First-principles data

tetragonal Ba5Sr4In4 (I4/m), (110) surface plane, Ba termination above In | r²SCAN | isotropic surface stress f (tensile positive) 0.5 N/m
rhombohedral Sr3GeN3 (R-3), (01-12) surface plane, Sr termination above N | r²SCAN | isotropic surface stress f (tensile positive) -0.2 N/m
CeRhSi3 (I4mm), (100) surface, ending in CeRhSi3 over CeRhSi3 | r²SCAN | isotropic surface stress f (tensile positive) 1.9 N/m
tetragonal Y2IrAgC (P4/mmm), (110) surface plane, a half-occupied layer of Y termination above IrAgC | r²SCAN | isotropic surface stress f (tensile positive) 0.2 N/m
Pr2TiO5 (Pnma), (110) surface, ending in 2 O (out of 3 O) over O (out of 3 O) and Ti | r²SCAN (remark: 4f levels left out) | isotropic surface stress f (tensile positive) 1.3 N/m
monoclinic Pd(SO4)2 (C2/m), (110) surface plane, O termination above O and S | r2SCAN+rVV10 | isotropic surface stress f (tensile positive) 0.1 N/m
BaSnSb2 (I4/mcm), (100) surface, ending in Sb over BaSn | r2SCAN+rVV10 | isotropic surface stress f (tensile positive) 0.5 N/m
K2MnP2S6 (P21/c), (011) surface, ending in KS2 over K | r2SCAN+rVV10 | isotropic surface stress f (tensile positive) 0.2 N/m
MnNbO4 (C2/m), (001) surface, ending in O over O and MnO | r2SCAN+U | isotropic surface stress f (tensile positive) 2.7 N/m
hexagonal SrAgGa (P-6m2), (0001) surface plane, a half-occupied layer of Sr termination above AgGa | r²SCAN | isotropic surface stress f (tensile positive) 0.5 N/m
triclinic Er6CoBr10 (P-1), (010) surface plane, Br termination above Br and Er | r2SCAN+rVV10 (remark: 4f levels left out) | isotropic surface stress f (tensile positive) 0.0 N/m
hexagonal TiPtGa (P63/mmc), (10-10) surface plane, PtGa termination above 2 Ti | r²SCAN | isotropic surface stress f (tensile positive) 4.6 N/m
tetragonal NdMnGeH (P4/nmm), (100) surface plane, NdMnGeH termination above NdMnGeH | r²SCAN | isotropic surface stress f (tensile positive) 0.5 N/m
monoclinic Sr13Al6Si8O (C2/m), (100) surface plane, 2 Sr termination above Sr | r²SCAN | isotropic surface stress f (tensile positive) 1.0 N/m
SrAgBiSe3 (P21/m), (001) surface, ending in Se over BiSe | r2SCAN+rVV10 | isotropic surface stress f (tensile positive) 1.4 N/m
triclinic PdNF (P-1), (110) surface plane, PdNF termination above PdNF | r2SCAN+rVV10 | isotropic surface stress f (tensile positive) 0.9 N/m
hexagonal ScCrC2 (P63/mmc), (10-12) surface plane, C termination above Cr | r²SCAN | isotropic surface stress f (tensile positive) 0.7 N/m
orthorhombic Mn2CoAl2B2 (Cmmm), (110) surface plane, Al termination above B | r²SCAN | isotropic surface stress f (tensile positive) 2.1 N/m
tetragonal RhIn2 (P4/mmm), (100) surface plane, a half-occupied layer of In termination above RhIn | r²SCAN | isotropic surface stress f (tensile positive) 2.0 N/m
Na2AuBi (Cmcm), (100) surface, ending in Na over AuBi | r2SCAN+rVV10 | isotropic surface stress f (tensile positive) 0.3 N/m
orthorhombic HgZn3Se4 (Pmn21), (010) surface plane, Zn2Se2 termination above Se | r2SCAN+rVV10 | isotropic surface stress f (tensile positive) 0.3 N/m
Ni2In3 (P-3m1), (0001) surface, ending in In over Ni | r²SCAN | isotropic surface stress f (tensile positive) 2.1 N/m
orthorhombic Nb4B3C2 (Cmcm), (110) surface plane, Nb termination above Nb and C | r²SCAN | isotropic surface stress f (tensile positive) 1.3 N/m
purple plague (AuAl2) (Fm-3m), (100) surface, ending in half a plane of Au over 2 Al | r²SCAN | isotropic surface stress f (tensile positive) 0.3 N/m